Simulation summary

RPBE ΔSCF on r2SCAN+rVV10 geometries run on bare Pt(111) slab, Cl atom (bonded to 3 Pt of the surface) of the adsorbed product of the step HfCl4 → HfCl3* + Cl*, coverage 0.94 per nm² (remark: not checked against measurements; the program warned about the relaxation's electronic state; the product may have lower forms) finished: core-level Cl 2p3/2 binding-energy shift (relative to Cl bonded to Hf in gaseous HfCl4, after adding the adsorbate-free surface's work function) = -1.94 eV
rev-vdW-DF2 run on the reaction HCOOH* → CHOH* + O* on Rh(211) precovered with 1.7 hfac per nm², 1.78 nm² cell, hfac: hexafluoroacetylacetonate (remark: this method missed its lab check on clean surfaces' barriers; the search may have missed a lower arrangement of the layer) finished: activation barrier from the adsorbed reactant = 1.11 eV, reverse activation barrier from the separately adsorbed products = 1.00 eV
B2GP-PLYP-D3(BJ)//ωB97X-D3(BJ) run on gaseous Ir(hfac)(CO), name: carbonyl(hexafluoroacetylacetonato)iridium (remark: not checked against measurements) finished: vertical ionization energy = 8.67 eV, adiabatic ionization energy = 8.54 eV, adiabatic electron affinity = 2.63 eV, anion vertical detachment energy = 3.30 eV
HSE06 run on GaInO₄Zn (space group P2/m), indium–oxygen divacancy (VIn–VO), Ga and Zn ordered in rows, charge 0, spin 1/2, on the In site with 6 O at a mean 2.19 Å and the O site with 3 In and 1 Zn at a mean 2.12 Å, about Cs symmetry, nucleus: Ga with 5 O at 1.86 to 2.22 Å, 4.61 Å from the atom with the most spin, mean of 2 alike finished: quadrupole coupling eQVzz/h of ⁶⁹Ga = -9.98 MHz, field-gradient asymmetry η = 0.25, net spin on the atom (in its Voronoi cell) = 0.000 electrons
RPBE//r2SCAN+rVV10 run on Co(0001) (clean surface), reaction C4H9S* → C4H9* + S* at a full inhibitor layer of butanethiol (bound by BuSH → C4H9S* + ½ H2; 6.1 per nm²), 1.47 nm² cell (remark: r2SCAN+rVV10 missed its lab check on layers' densities and losses; other bonds change too) finished: activation barrier = 1.10 eV
r2SCAN+rVV10//rev-vdW-DF2 run on surface step MoO(OH)I₂* + H* → MoOI₂* + H₂O* on the (110) face of molybdenum (remark: the same calculation in rev-vdW-DF2 missed its lab check; only an estimate, as no saddle converged; further bonds break past the saddle) finished: activation barrier from the separately adsorbed reactants = 1.49 eV
DD-PBE0 on HSE06 geometries run on 4H-SiC (space group P63mc), interstitial W, 4H polytype, charge +1, spin 1/2, about C3v symmetry, nucleus: C with 4 Si at 1.88 to 2.00 Å and 1 W at 2.31 Å, 2.31 Å from the atom with the most spin, mean of 3 alike finished: isotropic ¹³C hyperfine coupling a = -4.84 MHz, axial ¹³C hyperfine coupling b (A∥ = a + 2b) = 0.32 MHz, net spin on the atom (in its Voronoi cell) = 0.009 electrons
optB88-vdW//rev-vdW-DF2 run on CH₃O on Al/Sc-terminated Al₃Sc(111) (remark: the same calculation in rev-vdW-DF2 missed its lab check) finished: formation energy (against CH4(g), H2O(g) and H2(g)) = -0.71 eV
HSE06 + transition-state theory with a kT/h prefactor run on dangling bond on a silicon atom with two Si and one O nearest neighbors, in the vicinity of the Al₂O₃/Si(001) interface, 0.6 Å into the Si from interface 1, the upper (001) face of Si against Al2O3, total charge 0, reaction: Si-H → bare Si + H in a nearby bond (remark: one path at one site in one model; this method missed its lab check) finished: log10 of the zero-point-corrected forward rate per second (at 125 °C) = -23.2, log10 of the zero-point-corrected forward rate per second (at 400 °C) = -8.2, log10 of the zero-point-corrected reverse rate per second (at 125 °C) = 3.8, log10 of the zero-point-corrected reverse rate per second (at 400 °C) = 7.8
rev-vdW-DF2 run on single W atom on suspended single-layer 1H-TaS₂ with one V_S in the top face, where it lands from below finished: Bader charge of W = 0.75 e, Hirshfeld moment of W = 0.00 μB, net spin moment = 0 μB, shortest W-S distance = 2.31 Å, shortest W-Ta distance = 2.69 Å
RPBE run on beta-AlNi, Pd at the Al position (PdAl) (remark: not checked against measurements) finished: isotropic principal value of the elastic dipole (positive if it expands the crystal) = 2.5 eV
rev-vdW-DF2//r2SCAN+rVV10 run on α-cristobalite SiO₂(101) surface with 4.9 single silanols/nm², etch step (*O)SnF3 + HF(g) + H2O(g) → *OH + H2O(g) + SnF4(g) (HF breaking the last Sn-O back bond, with H2O as the proton's relay; once the site has reacted with 2 HF; Sn in place of the reacting Si atom; the site also has a dative bond to *OH), 1.63 nm² cell (remark: r2SCAN+rVV10 missed its lab check on barriers; a barrierless path may exist; a higher saddle may lie on the way; the saddle covers only a later part of the step) finished: transition-state energy (relative to the separated reactants) = -0.56 eV
r2SCAN+rVV10 with HSE06 band edges run on zinc-blende InAs (space group F-43m), Sr on In's site, in the growth that favours it most, with chemical potentials relative to the elements of -2.61 eV for Sr and -0.61 eV for In (remark: not checked against measurements) finished: formation energy with Fermi level at valence band top (charge 0) = 2.34 eV, formation energy with Fermi level at valence band top (charge -1) = 2.63 eV, formation energy with Fermi level in mid gap = 2.34 eV
PBEsol run on CaCu2Si2 (space group I4/mmm) (remark: not checked against measurements) finished: ballistic conductance per area (across the (001) plane) = 0.699 ×10¹⁵ S/m², ballistic conductance per area (across the (100) plane) = 0.569 ×10¹⁵ S/m², ballistic conductance per area (across the (110) plane) = 0.565 ×10¹⁵ S/m², ballistic conductance per area (across the (101) plane) = 0.602 ×10¹⁵ S/m², ballistic conductance per area (across the (111) plane) = 0.580 ×10¹⁵ S/m², ballistic conductance per area (mean over all planes) = 0.623 ×10¹⁵ S/m²
HSE06 on r2SCAN+rVV10 geometries run on magnesium-doped Hf₀.₅Zr₀.₅O₂, monoclinic P21/c polymorph, 3.12% cation-site substitution, 1.56% of O sites vacant as compensation, stress-free, one quasi-random Zr16Hf15MgO63 cell (remark: not checked against measurements) finished: energy relative to the polar Pca21 phase = -65.4 meV per formula unit
scalar-relativistic ωB97M-V run on isolated Te⁰–La⁰ atom pair, lowest electronic state found, classical scattering by the repulsive part of the potential, by centre-of-mass energy (remark: not checked against measurements) finished: momentum-transfer cross section (at 100 eV) = 6.44 Å², momentum-transfer cross section (at 300 eV) = 3.96 Å², momentum-transfer cross section (at 1000 eV) = 2.16 Å², momentum-transfer cross section (at 3000 eV) = 1.14 Å²
LAK on r2SCAN geometries run on a-In–Ga–Zn–O with cation ratio In:Ga:Zn = 4:2:3, O atom (bonded to 3 Ga; 3.73 Å from the defect) at an O vacancy holding two H (charge 0; as two H on metals; the missing O was bonded to 3 In and 1 Zn; nearest metals Zn at 2.1 Å, In at 2.2 Å, In at 2.3 Å, In at 2.5 Å and Zn at 3.1 Å) (remark: such values missed their lab check; a learned potential made the glass) finished: quadrupole coupling C_Q of ¹⁷O = 4.43 MHz
r2SCAN with a full core hole run on a-In–Ga–Zn–O with cation ratio In:Ga:Zn = 1:1:2, O atom (neighbours Zn at 1.93 Å (which has 4 O), Zn at 2.01 Å (4 O), Zn at 2.03 Å (4 O), In at 2.11 Å (5 O)), defect-free, quenched sample 2, 1 eV broadening, energy scale calibrated to ZnO's measured peak (remark: not checked against measurements; a learned potential made the glass) finished: peak cross-section of the O K-edge absorption (1st of 4 peaks) = 1.17 Mb, peak cross-section of the O K-edge absorption (2nd of 4 peaks) = 0.86 Mb, peak cross-section of the O K-edge absorption (3rd of 4 peaks) = 0.45 Mb, peak cross-section of the O K-edge absorption (4th of 4 peaks) = 0.44 Mb
LAK + defect scattering theory run on Al3Ta (space group I4/mmm), interstitial O, D022 structure (remark: not checked against measurements; only the initial slope, as a whole at.% may add far less; spin-orbit coupling would change it; another form has nearly the same energy) finished: residual resistivity in the dilute limit (averaged over directions) = 17.0 μΩ cm per at.%
transition-state theory on rev-vdW-DF2//r2SCAN+rVV10 run on bare (100) face of TiN, reaction HfCl4 → HfCl3* + Cl* at a full inhibitor layer of acetylacetone (enol) (bound by Hacac → C5H7O2* + ½ H2; 3.4 per nm²), less one molecule per cell,, 1.78 nm² cell, gas at 10 Pa (remark: not checked against measurements; from a constrained structure, not a true saddle; the rate leaves out the wait in a deeper state, so may be far too fast; the top may be a constrained point on the way into the layer; with estimated vibrations) finished: log10 of the reverse rate constant in s⁻¹ (250 °C) = -3.2, log10 of the reaction probability per collision (250 °C) = 0.0
r2SCAN + transition-state theory with a kT/h prefactor run on O vacancy in the near-interface region of SiO₂ on polar-face Al₀.₂₅Ga₀.₇₅N, 1.0 Å into the amorphous SiO2 from interface 1, the metal face, (0001), of Al0.25Ga0.75N against SiO2, total charge 0, reaction: the O vacancy + H2 → 2 H on its cations (remark: one path at one site in one model; the reactants have a lower arrangement; not checked against measurements) finished: log10 of the zero-point-corrected forward rate per second (at 125 °C) = 8.3, log10 of the zero-point-corrected forward rate per second (at 400 °C) = 10.4
PBEsol run on cubic rocksalt (B1) Al₀.₇₅Sc₀.₂₅N with 4.17% yttrium substitution on the cation sublattice, stress-free, one quasi-random Al34Sc12Y2N48 cell (remark: the same calculation in r2SCAN+rVV10 missed its lab check) finished: energy relative to the wurtzite phase = 106.7 meV per formula unit
r2SCAN on HSE06 geometries run on diamond cubic Si (space group Fd-3m), interstitial C next to interstitial O, charge +1, spin 1/2, about Cs symmetry, nucleus: Si with 4 Si at 2.33 to 2.36 Å, 5.15 Å from the atom with the most spin, mean of 2 alike (remark: sensitive to the k-mesh) finished: net spin on the atom (in its Voronoi cell) = 0.017 electrons
ωB97X-D3(BJ) run on gaseous ZrCl4(NH3), name: amminetetrachlorozirconium finished: shortest Zr-Cl distance (center to ligand) = 2.338 Å, longest Zr-Cl distance (center to ligand) = 2.350 Å, Zr-N distance = 2.412 Å, smallest Cl-Zr-Cl angle = 99 degrees, largest Cl-Zr-Cl angle = 118 degrees, smallest Cl-Zr-N angle = 81 degrees
HSE06-D3//r2SCAN+rVV10 run on Si₂Cl₆ on hydroxylated monoclinic HfO₂(1̄11) with 2.3 terminal and 2.3 bridging OH per nm², coverage 0.76 per nm², intact (remark: not checked against measurements; partly dissociated, with a bond stretched by over 18%; at best metastable, as a reacted form is lower in r2SCAN+rVV10) finished: adsorption energy (negative if bound) = -2.30 eV
optB88-vdW//rev-vdW-DF2 run on HF adsorbed on W(110) (remark: the same calculation in rev-vdW-DF2 missed its lab check) finished: adsorption energy (negative if bound) = -0.31 eV
HISS run on substitutional N on the O site in amorphous In-Ga-O (In:Ga = 1:5), at an O site originally bonded to Ga at 1.83 Å, Ga at 1.95 Å, Ga at 1.95 Å, Fermi level at the conduction band minimum, against ½N2 and ½O2 (remark: a learned potential made the glass; not checked against measurements, and a related check on crystals missed; a single hole may be bound too weakly; one site in one model) finished: formation energy (charge 0) = 4.61 eV
optB88-vdW//rev-vdW-DF2 run on Ru(CH₂CHCH₂)₂ adsorbate on Ru(0001) (remark: the same calculation in rev-vdW-DF2 missed its lab check) finished: formation energy (against Ru(s), CH4(g) and H2(g)) = 4.90 eV
HSE06 run on β-N₄Si₃, Ta interstitial defect (Taᵢ), in its lowest form at each charge (remark: not checked against measurements) finished: transition level above valence band (+2/+1) = 3.12 eV, pressure coefficient of the transition level's height above the valence band (+2/+1) = -1 meV/GPa, pressure coefficient of the transition level's depth below the conduction band (+2/+1) = 15 meV/GPa
PBE0-D3(BJ)//ωB97X-D3(BJ) run on the gas-phase dissociative electron attachment e⁻ + GeH(NH2) → Ge(NH2)⁻ + H (remark: not checked against measurements) finished: thermochemical threshold energy at 0 K = 2.54 eV
HSE06 run on wurtzite Al₀.₇₅Sc₀.₂₅N with zirconium substituted on 6.25% of cation sites and a compensating cation-vacancy concentration of 2.08% of cation sites, stress-free, one quasi-random Al32Sc12Zr3N48 cell finished: longitudinal sound speed along c at open circuit = 8.76 km/s
r2SCAN run on amorphous In-Ga-Zn oxide (In:Ga:Zn = 5:1:3), O atom (bonded to 4 In; 2.93 Å from the defect) at an O vacancy (charge 0; the missing O was bonded to 2 In, 1 Ga and 1 Zn; nearest metals Ga at 1.7 Å, Zn at 1.7 Å, In at 2.5 Å, In at 3.0 Å and Ga at 3.5 Å) (remark: such values missed their lab check; a learned potential made the glass) finished: quadrupole coupling C_Q of ¹⁷O = 1.94 MHz, field-gradient asymmetry η = 0.68